DFT results

crystal	space group	case	theory	remark	highest zone-center phonon frequency [cm⁻¹]
Ta$_{2}$PtPd	Cmmm	+0.5% biaxial strain in the (001) plane	r2SCAN	without LO-TO splitting	198
K2TlCl3	Immm	+0.5% biaxial strain in the (100) plane	HSE06	without LO-TO splitting	134
ZnHfO$_{3}$	R-3	-	PET-MAD-S 1.6 (machine-learned potential)	without LO-TO splitting	668
ZrPt$_{3}$B	Pm-3m	-	HSE06	without LO-TO splitting	478
AgTlSe$_{2}$	R-3m	+1.2% biaxial strain in the (11-20) plane	HSE06	without LO-TO splitting	125
AlBN$_{2}$	Cm	-1.5% biaxial strain in the (001) plane	rev-vdW-DF2	without LO-TO splitting	1132
BaIrRhB$_{2}$	I-4m2	-	PBEsol	without LO-TO splitting	574
Ti$_{3}$S	R-3c	-	r2SCAN	without LO-TO splitting	493
NbRuGe	P-6m2	-	rev-vdW-DF2	without LO-TO splitting	264
wurtzite-stannite MnCu$_{2}$SiS$_{4}$	-	-	HSE06	without LO-TO splitting	528
PdNi$_{5}$	P-6m2	-	PBEsol	without LO-TO splitting	297
TiNb5W2Al4	I4mm	-	PBEsol	without LO-TO splitting	333